DFT results

compound & symmetry & method & bulk modulus [GPa] \\
\hline
CrZr15O7N17 & P1 & r2SCAN & 189 \\
Ba6Mg19Al4 & I4/mmm & r2SCAN & 30 \\
CsScZr2SbTe & P4mm & r2SCAN & 49 \\
Cu2SiSe3 & Cmc21 & r2SCAN+rVV10 & 75 \\
MgInSbTe & I212121 & r2SCAN+rVV10 & 40 \\
SmPt2Ge & Pnma & LDA & 161 \\
chalcopyrite In$_{0.5}$Al$_{0.5}$As & - & r2SCAN+rVV10 & 69 \\
TaWN$_{2}$ & R$\bar{3}$m, no. 166 & r2SCAN & 333 \\
Ti$_{6}$O & P$\bar{3}$1c, no. 163 & r2SCAN & 141 \\
eulytine-type bismuth germanate & - & r2SCAN & 57 \\
TlSbO$_{3}$ & R3m, no. 160 & r2SCAN+rVV10 & 140 \\
SrCa8Cu7F32 & Pmmm & r2SCAN+U & 81 \\
CsSc$_{2}$SnTe$_{2}$ & P$\bar{3}$m1, no. 164 & r2SCAN & 37 \\
MgHf2N3 & P-3m1 & r2SCAN & 221 \\
Ba$_{2}$PdGeSi$_{2}$ & Pmm2, no. 25 & r2SCAN+rVV10 & 61 \\
laitakarite (Bi$_{4}$Se$_{2}$S) & - & r2SCAN+rVV10 & 38 \\
W$_{4}$ReSi$_{10}$ & I4/m, no. 87 & r2SCAN & 235 \\
Ba$_{8}$ScHf$_{3}$Ta$_{4}$O$_{24}$ & P3m1, no. 156 & r2SCAN & 150 \\
YScO$_{3}$ (yttrium scandate) & Ibca, no. 73 & r2SCAN & 162 \\
alluaudite-like Na$_{3}$In$_{2}$(PO$_{4}$)$_{3}$ & - & r2SCAN & 89 \\
CdI2-type hafnium diselenide & - & r2SCAN+rVV10 & 35 \\
MoAg55Al8 & P4/mmm & r2SCAN & 107 \\
HfW$_{2}$O$_{6}$ & Pnma, no. 62 & r2SCAN & 201 \\
Ga3AlO6 & P-1 & r2SCAN & 188 \\